Calculated properties

Compound	Space group	Theory	Remark	Highest Γ-point phonon frequency [cm-1]
tetragonal Cu2NiPd3	P4/mmm, tetragonal	PBEsol	without LO-TO splitting	230